With r2SCAN+U, we obtain for BaMn2V2O8 (I4_1/acd, no. 142) a u_rms of O along c at 298 K of 0.098 Å and a u_rms of O perpendicular to c at 298 K of 0.098 Å.
With r2SCAN+U, we obtain for RbMo(SO4)2 (P-3) a u_rms of Rb along c at 298 K of 0.165 Å, a u_rms of Rb perpendicular to c at 298 K of 0.138 Å, a u_rms of Mo along c at 298 K of 0.098 Å, a u_rms of Mo perpendicular to c at 298 K of 0.079 Å, a u_rms of S along c at 298 K of 0.101 Å and a u_rms of S perpendicular to c at 298 K of 0.086 Å.
Calculations on Ca2HfWO6 (P2_1/c, no. 14) with r2SCAN+U yield a root mean square displacement (RMSD) of Ca along the crystallographic a axis at 298 K of 0.083 Å, a r.m.s. amplitude of vibration of calcium parallel to the b axis at 298 K of 0.079 Å, a u_rms of Ca along c at 298 K of 0.089 Å, a root mean square displacement (RMSD) of Hf along the crystallographic a axis at 298 K of 0.058 Å, a r.m.s. amplitude of vibration of hafnium parallel to the b axis at 298 K of 0.054 Å and a u_rms of Hf along c at 298 K of 0.058 Å.
Calculations on arsenopyrite-type FeAsTe with r2SCAN yield a root mean square displacement (RMSD) of Fe along the crystallographic a axis at 298 K of 0.056 Å, a r.m.s. amplitude of vibration of iron parallel to the b axis at 298 K of 0.055 Å, a u_rms of Fe along c at 298 K of 0.055 Å, a root mean square displacement (RMSD) of As along the crystallographic a axis at 298 K of 0.062 Å, a r.m.s. amplitude of vibration of arsenic parallel to the b axis at 298 K of 0.061 Å and a u_rms of As along c at 298 K of 0.061 Å.
With r2SCAN, we obtain for NbSb3O8 (Pc, no. 7) a root mean square displacement (RMSD) of Nb along the crystallographic a axis at 298 K of 0.063 Å, a r.m.s. amplitude of vibration of niobium parallel to the b axis at 298 K of 0.058 Å, a u_rms of Nb along c at 298 K of 0.068 Å, a root mean square displacement (RMSD) of Sb along the crystallographic a axis at 298 K of 0.071 Å, a r.m.s. amplitude of vibration of antimony parallel to the b axis at 298 K of 0.076 Å and a u_rms of Sb along c at 298 K of 0.078 Å.
Calculations on Mn3B7O13F (R3c, no. 161) with r2SCAN+U yield a u_rms of F along c at 298 K of 0.122 Å and a u_rms of F perpendicular to c at 298 K of 0.093 Å.
With r2SCAN, we obtain for YMnGe (Pnma, no. 62) a root mean square displacement (RMSD) of Ge along the crystallographic a axis at 298 K of 0.077 Å, a r.m.s. amplitude of vibration of germanium parallel to the b axis at 298 K of 0.072 Å and a u_rms of Ge along c at 298 K of 0.092 Å.
Calculations on LiSr3IrO6 (C2/c, no. 15) with r2SCAN yield a root mean square displacement (RMSD) of Ir along the crystallographic a axis at 298 K of 0.060 Å, a r.m.s. amplitude of vibration of iridium parallel to the b axis at 298 K of 0.057 Å, a u_rms of Ir along c at 298 K of 0.057 Å, a root mean square displacement (RMSD) of O along the crystallographic a axis at 298 K of 0.089 Å, a r.m.s. amplitude of vibration of oxygen parallel to the b axis at 298 K of 0.088 Å and a u_rms of O along c at 298 K of 0.088 Å.